| Crystal | Symmetry | System | experiment | Theory | Remark | Formation energy per atom [eV per atom] |
|---|---|---|---|---|---|---|
| NaKHCl | I-4m2, tetragonal | - | - | PBEsol | - | -1.0 |
| MgCd2Zn3O6 | P31m | - | - | SevenNet-0 (machine-learned potential) | - | -1.5 |
| Ti2CN | P4/mmm, tetragonal | - | - | optB88-vdW | doubtful: it includes the strain energy of another functional's geometry | -1.5 |
| Bi3SbS2Te2Se2 | Cm | - | - | PET-OMAD-S (machine-learned potential) | doubtful: it includes the strain energy of another functional's geometry | -0.3 |
| Pt2Al9 | P21/c, monoclinic | - | - | PET-OMat-S (machine-learned potential) | - | -0.5 |
| Ni2Cu3Ag | Amm2 | - | - | PBEsol | - | 0.1 |
| CrBr3 | - | 2D slab | - | vdW-DF2 | doubtful: it includes the strain energy of another functional's geometry | -1.1 |
| Ti4Ge2Ni3Si3 | C2, monoclinic | - | - | BLYP | doubtful: it includes the strain energy of another functional's geometry | -0.2 |
| SnHgS2 | R3m, rhombohedral | - | - | PET-OMAD-S (machine-learned potential) | doubtful: it includes the strain energy of another functional's geometry | -0.2 |
| PdSeO3 | P21/m | - | - | LDA | doubtful: it includes the strain energy of another functional's geometry | -0.8 |
| Sr3As4 | Fdd2, orthorhombic | - | - | PBE+D3(BJ) | doubtful: it includes the strain energy of another functional's geometry | -0.9 |
| In3Ga2P5 | I-4m2 | - | - | r2SCAN+rVV10 | - | -0.4 |
| SnPtSSe3 | Pm | sheet, 1 layer | - | PET-MAD-S 1.6 (machine-learned potential) | doubtful: it includes the strain energy of another functional's geometry | -0.4 |
| VCr2AlO6 | R3, rhombohedral | - | - | r2SCAN | not the ground state; doubtful: it includes the strain energy of another functional's geometry | -2.7 |
| In2GaAsP2 | P4mm, tetragonal | - | - | PBE | - | 0.0 |
| TaSb2 | C2/m | - | - | PBEsol | - | -0.2 |
| VMo3N4 | P63/mmc, hexagonal | - | - | PBEsol | - | -0.8 |
| r-BN | - | - | formation enthalpy = -247.6 kJ/mol (r-BN (rhombohedral), 298 K, derived from measured w-BN to r-BN transformation enthalpy, transformation enthalpy calorimetry) | rev-vdW-DF2 | - | -1.4 |
| WPb2 | P6222, hexagonal | - | - | LDA | doubtful: it includes the strain energy of another functional's geometry | 1.1 |
| Sc5Ta5Ge6 | Pm, monoclinic | - | - | r2SCAN | - | -0.6 |
| Na2ZrSe3 | P-1, triclinic | - | - | r2SCAN | doubtful: it includes the strain energy of another functional's geometry | -1.5 |
| In3Ga3AlBN8 | Cm, monoclinic | - | - | PBE | - | -0.2 |
| Ti4FeCo3 | Im-3m | - | - | PBE | - | -0.4 |
| Li8PNH2 | I-4 | - | - | vdW-DF2 | - | -0.7 |